HCl-treated Si(110) (starting termination of one H per top Si, uptake of 4.8 HCl per nm²), recoil ejection of H from the surface, T = 0 K, cell area A = 1.25 nm², E_recoil = 4.299 eV, outward and ⊥ surface, H bound to 1 surface Si, height −0.81 Å relative to the topmost atom, single trajectory by r2SCAN molecular dynamics => gain in potential energy (at 1.92 fs) 0.57 eV, gain in potential energy (at 4.11 fs) 1.85 eV, gain in potential energy (at 6.99 fs) 3.01 eV, gain in potential energy (at 11.06 fs) 3.53 eV, gain in potential energy (at 18.39 fs) 3.79 eV, gain in potential energy (at 25.87 fs) 3.84 eV